Simulation summary

MnAs4 (P-1); SevenNet-l3i5 (machine-learned potential) (remark: doubtful); average volume per atom: 19.5 Å^3/atom
Au2CuZn4 (R-3m); PET-MAD-S 1.6 (machine-learned potential); average volume per atom: 15.9 Å^3/atom
RbCsBr4 (C2/m); PET-OMat-S+D3(BJ) (machine-learned potential); average volume per atom: 43.7 Å^3/atom
Hg2SiS4 (I-42m); r²SCAN+SOC; average volume per atom: 24.6 Å^3/atom